When a Zn atom (bonded to 4 O at 1.93 to 1.97 Å) in amorphous Ga-Zn oxide (Ga:Zn = 1:1) (defect-free, quenched sample 6) is calculated with LAK on r2SCAN geometries (remark: such values missed their lab check; a learned potential made the glass), the C_Q (e²qQ/h) of ⁶⁷Zn is 26.7 MHz. We ran r2SCAN on HSE06 geometries on Cr on B's site in BN (space group F-43m) (charge 0, spin 3/2, about C2v symmetry, nucleus: N with 3 B at 1.53 Å and 1 Cr at 1.82 Å, 1.82 Å from the atom with the most spin, mean of 2 alike) (remark: in a test radical the isotropic part was over 25% off the all-electron value) and found that its a_iso(¹⁴N) is -2.78 MHz and its ¹⁴N dipolar HFCC A_dip (A∥ = A_iso + 2A_dip) is -0.59 MHz. We ran PBEsol on wurtzite ZnO with Sc on 8.33% of the cation sites and compensating vacancies on 4.17% of the cation sites (stress-free, one quasi-random Zn42Sc4O48 cell) and found that its unit-cell dimension a is 3.265 angstrom and its unit-cell dimension along the c axis is 5.149 angstrom. When the encounter complex of Pt(CH₃)₂(CO) and SiH₂Cl₂ en route to the oxidative-addition product PtH(SiHCl₂)(CH₃)₂(CO) in the gas phase (S = 0) is calculated with ωB97X-D3(BJ), the length of the Si–H bond that is cleaved in the reaction is 1.47 angstrom, the Si-H MBO (bond broken on reaction) is 0.94, the r_Pt–Si (bond formed during the reaction) is 2.98 angstrom, the Mayer bond order of the new Pt–Si bond made by the reaction is 0.18, the r_Pt–H (bond formed during the reaction) is 3.10 angstrom and the Mayer bond order of the new Pt–H bond made by the reaction is 0.00. We ran r2SCAN on r2SCAN+rVV10 geometries on a surface O atom (bonded to Mo of the adsorbate; 3.4 Å above the adsorbate-free surface's top heavy atom) beside reacted MoF6 (split into F5MoO (with O from the slab, on In) and F (on In)) on bare bixbyite In2O3(111) (coverage 0.56 per nm²) (remark: other products may be lower; less sure, as electrons probably drifted into a level that the hole pulls down) and found that its net Bader charge of the core-ionized oxygen atom, core-hole charge included is -0.47 e. We ran r2SCAN+rVV10 on the band of the rock of CH3 bonded to Mo and Si (the 3rd highest in wavenumber of 3 such; one mode per cell) at the reacting site before the step Cl* + SiMe3* → SiMe3Cl (earlier: SiMe3Cl dissociates at its bond to Cl) on bare Mo(110) (1.1 nm² cell) (remark: such values missed their lab check in r2SCAN+rVV10) and found that its harmonic normal-mode frequency is 709 1/cm and its harmonic frequency of the deuterated isotopologue (D replacing H) is 536 1/cm. When H in an interstitial position next to an As atom occupying a Si lattice site (Hᵢ–As(Si)) in 4H-silicon carbide (quasi-cubic (k) Si site, total magnetic moment 0 μB for q = +2 and 1 μB for q = +1, metastable configuration for q = +2) is calculated with r2SCAN (remark: one charge is never the lowest (negative U); the pair isn't bound at some charges; the carrier changes its orbital on the way; one vibration describes it poorly; such barriers missed their lab check, and real ones can be far lower), the classical hole trapping barrier from configuration-coordinate potential energy curves, defect charge +1 before capture is 0.00 eV. When Pt in an interstitial position (Ptᵢ) in ordered InAs₀.₂₅P₀.₇₅ (space group No. 215) (ordered phase of the alloy) is calculated with r2SCAN+rVV10 with HSE06 band edges (remark: a lower state may be missing), the ZPL position for electron capture by a center of charge +1 is 0.79 eV, the reorganisation energy λ for electron capture by a centre of charge +1 is 0.18 eV, the average phonon energy for electron capture in charge state +1 is 27 meV, the lower bound on the electron–phonon coupling strength (Huang–Rhys S) for electron capture at defect charge +1 is 6.5, the classical nonradiative multiphonon (NMP) barrier for electron capture in charge state +1 is 0.54 eV and the FWHM at 300 K of the luminescence from electron capture by a centre of charge +1 is 0.23 eV. We ran r2SCAN+rVV10 on Pca2₁ Hf₀.₅Zr₀.₅O₂ with Ca on 6.25% and Ta on 12.5% of the cation sites (stress-free, Hf₁₃Zr₁₃Ta₄Ca₂O₆₄ SQS supercell, one configuration) (remark: not checked against measurements) and found that its bulk modulus (Voigt–Reuss–Hill average) is 206 GPa and its modulus of rigidity (Hill average) is 108 GPa. When a Si dangling bond (backed by two O and one Si) with added SH (charge 0; 2.1 Å into the amorphous SiO2 from the interface; nearest its centre are S at 0.8 Å, H at 1.2 Å and Si at 1.5 Å) in a stack of SiO2 on Si(110) is calculated with PBEsol on HSE06 geometries (remark: atoms' shifts narrowly missed their lab check; one small model of the interface), the initial-state O 1s BE with the defect minus that without it, for one atom 3.9 Å from the defect center is 0.12 eV, the defect-induced O 1s XPS binding energy shift in the initial-state approximation, averaged over 2 atoms located 4.1 Å from the center of the defect is 0.05 eV, the initial-state Si 2p BE with the defect minus that without it, for one atom 4.3 Å from the defect center is 0.05 eV and the initial-state O 1s BE with the defect minus that without it, for one atom 4.9 Å from the defect center is 0.08 eV. When hydrogen ad-atom on a free-standing WSi₂N₄ sheet one layer thick is calculated with HSE06 (remark: one charge is never the lowest in HSE06 (negative U); such values missed their lab check), the (+1/0) charge transition level above the VBM is 1.54 eV, the (+1/0) charge transition level below the CBM is 1.10 eV, the (+1/0) charge transition level relative to the vacuum level is -3.94 eV, the (0/−1) charge transition level above the VBM is 0.74 eV, the (0/−1) charge transition level below the CBM is 1.90 eV and the (0/-1) charge transition level relative to the vacuum level is -4.74 eV. When an Ir atom occupying a Ti lattice site (IrTi) in tetragonal strontium titanate (charge +2, spin 3/2, about C1 symmetry, nucleus: O with 1 Ir at 1.92 Å, 1 Ti at 2.06 Å and 2 Sr at 2.69 to 2.72 Å, 1.92 Å from the atom with the most spin) is calculated with DD-PBE0 on HSE06 geometries (remark: some of the distortion may be the host's own), the ¹⁷O isotropic hyperfine coupling constant is -3.23 MHz, the anisotropic part b of the ¹⁷O hyperfine interaction (A∥ = a_iso + 2b) is 5.11 MHz, the C_Q(¹⁷O) is -5.15 MHz and the Voronoi spin population of the atom is 0.184 electrons. We ran r2SCAN molecular dynamics on the recoil ejection of O from the surface of initially clean Al(110) with 13.3 O atoms added per nm² (primary knock-on atom O in the topmost position, 2 O–Al bonds to the slab, directed along the normal toward vacuum, 0.90 nm² cell, 0 K) (remark: this method missed its lab check on differences between elements' cohesive energies) and found that its E_th for recoil ejection is 10.4 eV and its ratio of threshold recoil energy to frozen-atom removal energy is 1.16. We ran ωB97M-V//ωB97X-D3(BJ) on dissociation of bis(trimethylsilyl)amide from AsH₂(hmds) in the gas phase (hmds: bis(trimethylsilyl)amido) (remark: not checked against measurements) and found that its bond dissociation energy D_0 is 2.91 eV. When the reaction F(g) → F(surface) on F/Ru(10-10) with 8.7 F atoms nm⁻² adsorbed on the originally clean surface (0.92 nm² supercell) is calculated with rev-vdW-DF2//r2SCAN+rVV10 (remark: r2SCAN+rVV10 missed its lab check; its electronic state is in doubt; r2SCAN+rVV10's magnetism here may be an artefact), the mean ΔE_rxn from zero up to this coverage is -4.31 eV. We ran r2SCAN+rVV10 on the reaction Si2H6(g) + H* → Si2H5* + H2(g) (exchange with a surface group; the molecule's Si atom gives one of its own H atoms to the leaving group, and takes the surface's) at a surface Ge atom on H-covered Ge(001)-2×1 (2.56 nm² cell) (remark: not checked against measurements) and found that its activation energy from the adsorbed state is 2.19 eV, its transition-state energy relative to the separated reactants is 1.82 eV, its reverse reaction barrier relative to the adsorbed product state is 2.33 eV and its overall activation energy, largest rise from any state to a later one, with desorption included is 2.19 eV. When an In atom (with a share of the trapped electrons; neighbours O at 2.08, 2.22, 2.26, 2.45 and 2.46 Å; nearest metal Zn at 2.58 Å; 4.91 Å from the defect) at interstitial H (charge -1; as a hydroxyl; nearest metals Zn at 2.4 Å, Ga at 2.4 Å, Zn at 2.4 Å, Zn at 2.7 Å and Ga at 3.1 Å) in amorphous oxide with a metal composition of In:Ga:Zn = 2:1:3 is calculated with HSE06 on r2SCAN geometries (remark: such values missed their lab check, which had only other elements; a learned potential made the glass; it may ionize in a larger cell; metals trap two of the electrons, and in HSE06 such forms are almost never as stable as charge +1), the ¹¹⁵In quadrupolar coupling constant C_Q is -449 MHz and the asymmetry parameter η of the electric field gradient tensor is 0.78. When Ge substituted at the Ta position in non-crystalline Ta₅₀C₂₅N₂₅ (mean value over the sites sampled) is calculated with PBEsol on r2SCAN geometries (remark: not checked against measurements; a learned potential made the glass), the E_f of the substitutional defect relative to bulk Ge and bulk Ta is 2.95 eV. We ran r2SCAN on the recoil ejection of HF from the surface of α-cristobalite SiO₂(101) with a single-silanol density of 4.9 nm⁻², plus 3.7 HF/nm² (non-covalently held HF, kicked as one body along the outward surface normal, F depth 0.45 Å from the topmost atom, 1.63 nm² cell, 0 K) and found that its F-H interatomic distance within the group, before the kick is 1.01 angstrom, its H-O distance at its nearest contact with the surface (before the kick) is 1.40 Å, its group Bader charge q_Bader before recoil is -0.06 e and its net Bader charge of the kicked fluorine atom prior to recoil is -0.83 e. We ran RPBE//rev-vdW-DF2 on H loss from SiH₂Cl₂* to give SiHCl₂* and H* on the Si-terminated (10-12) facet of TaSi₂ already carrying 7.9 Br adatoms per nm² (supercell area of 1.53 nm²) (remark: the layer has a lower arrangement that the search missed; the surface itself rearranges; the layer rearranges into a higher form than its reference, and a lower one may exist; may include a further rebuilding of the surface; the barrier may be far too high, as the top wasn't joined to the reactant; no saddle, as the path falls straight to the products) and found that its E_max of the proposed path vs. gas-phase reactant is 2.84 eV. When an unsaturated bond on a Ge atom bonded to three other Ge atoms, close to the interface of GeO₂ on Ge(110) (0.9 Å on the germanium side of interface no. 1) is calculated with r2SCAN (remark: one site in one model; shallow levels aren't counted), the charge state of lowest formation energy over the whole Ge band gap is -1 e. When the O-site F dopant in amorphous InGaZnO (In/Ga/Zn = 1/1/4) (O site originally coordinated by Ga (1.84 Å), two Zn (1.99 and 2.25 Å) and In (2.18 Å)) is calculated with r2SCAN (remark: a learned potential made the glass; not checked against measurements; one site in one model), the Fermi level, counted upwards from the conduction band minimum, at which the ion takes two electrons and parts into a neutral O vacancy and a distant ion (charge +1) is 0.68 eV. We ran RPBE//rev-vdW-DF2 on the reaction of adsorbed Al(CH₃) with adsorbed H to form adsorbed Al and adsorbed CH₄ on Pt(111) (remark: this method puts whole depositions too far uphill) and found that its energy of reaction with all species adsorbed separately is 0.70 eV. When the decomposition of *RhH(PF₃)₄ to *RhH(PF₃)₃ and *PF₃ on CO-modified Rh(111) (CO coverage 5.7 nm⁻²) (supercell area of 1.57 nm²) is calculated with r2SCAN+rVV10//rev-vdW-DF2 (remark: the same calculation in rev-vdW-DF2 missed its lab check on clean surfaces' barriers; the slab's lower magnetic state isn't used; it binds differently on the clean surface; the clean surface's value is doubtful), the transition-state destabilisation relative to the clean surface, both energies referenced to the gas (positive = less stable) is 0.05 eV. We ran ωB97M-V/SMD//B3LYP-D4 on the fourth transition state in the aqueous cleavage of the Si-O bond of SiF3-OAl(OH)3⁻ (a cluster model of a silicate of Al) by HF with H3O⁺ (3 further explicit waters, etchant at 1 mol/L, its parts already together, associative path; at this point: H transfer) and found that its WBI(Si–O_leaving) is 0.47, its charge of the central Si in Knizia's intrinsic atomic orbital scheme is 1.99 e and its IAO charge q(O) of the leaving atom is -0.85 e. We ran r2SCAN+rVV10 on a C atom (bonded to 3 H and N; one of 8 alike) of intact adsorbed Zr(NMe2)4 on fluorinated monoclinic HfO2(-111), with 18.3 F per nm² (coverage 0.76 per nm²) (remark: the surface is metastable, as it has a lower form; a bond of the surface opens) and found that its shortest C-H bond distance is 1.09 angstrom, its length of the longest carbon–hydrogen bond is 1.10 angstrom, its C–N bond length is 1.46 angstrom and its z coordinate relative to the highest non-hydrogen atom of the slab without adsorbate is 4.5 angstrom. When the gas-phase dissociative ionization e⁻ + GaH2(hmds) → GaH(hmds) + H⁺ + 2 e⁻ (hmds: bis(trimethylsilyl)amido) is calculated with ωB97M-V//ωB97X-D3(BJ) (remark: not checked against measurements), the thermodynamic threshold (T = 0 K) is 16.83 eV. When an O atom (bonded to 3 Ga and 1 Zn; 3.11 Å from the defect) at an O vacancy holding two H (charge +2; as one H on metal and a hydroxyl; the missing O was bonded to 2 Ga and 1 Zn; nearest metals Ga at 1.7 Å, Zn at 2.0 Å, Ga at 2.5 Å, Zn at 2.9 Å and Ga at 3.1 Å) in gallium zinc oxide (amorphous, 2 Ga per 1 Zn) is calculated with r2SCAN (remark: such values missed their lab check; a learned potential made the glass; includes a lasting rearrangement of the glass), the nuclear quadrupole coupling constant C_Q of ¹⁷O is -1.75 MHz and the asymmetry parameter η of the electric field gradient tensor is 0.14. When an O atom (bonded to 2 Ga and 1 Zn; 3.18 Å from the defect) at interstitial H (charge +1; as a hydroxyl; nearest metals Ga at 2.4 Å, Ga at 2.5 Å, Ga at 2.7 Å, Ga at 3.1 Å and Ga at 3.4 Å) in amorphous Ga-Zn oxide (Ga:Zn = 5:1) is calculated with r2SCAN (remark: such values missed their lab check; a learned potential made the glass; includes a lasting rearrangement of the glass), the nuclear quadrupole coupling constant C_Q of ¹⁷O is 5.93 MHz and the asymmetry parameter η of the electric field gradient tensor is 0.40. We ran r2SCAN+rVV10 on the band of the symmetric C-H stretch of CH3 bonded to Ga (one mode per cell) at the reacting site before the step AlMe2* → AlMe* + Me* (earlier: AlMe3 monomer dissociates at its bond to Me) on adsorbate-free amorphous InGaZnO₄ (1.2 nm² surface cell) (remark: such values missed their lab check in r2SCAN+rVV10; one small patch, and a learned potential made the glass) and found that its harmonic normal-mode frequency is 3026 1/cm, its anharmonic wavenumber estimated from a Morse potential is 2898 1/cm and its harmonic frequency of the deuterated isotopologue (D replacing H) is 2170 1/cm. We ran HISS on a Si dangling bond (backed by three Si) with added OH near the interface of HfSiO4 on Si(001) (0.7 Å into the Si from interface 1, the upper (001) face of Si against HfSiO4) (remark: one site in one model; the site was built around H, so may be tight; a lower structure may be missing; its depth differs with its charge; not checked against measurements) and found that its passivation reaction energy (negative = exothermic) with O₂ and H₂ molecules as reservoirs, E_F at mid-gap of Si is -4.35 eV and its defect passivation energy with H₂O as the reactant and 1/2 H₂ as the byproduct (Fermi energy at the center of the silicon bandgap, negative if exothermic) is -1.59 eV. We ran r2SCAN on dissolved Ti in ZrB2 (space group P6/mmm) (rich limits set by the pure elements or spontaneous vacancies, ignoring other compounds) (remark: this method missed its lab check; may not be converged with the cell's size; this route is in doubt) and found that its Q (V_Zr mechanism, equilibrium, Zr-rich, from the most stable site) is 10.98 eV and its activation energy for Zr-vacancy-mediated diffusion at equilibrium under B-rich conditions, referenced to the most stable site is 7.78 eV.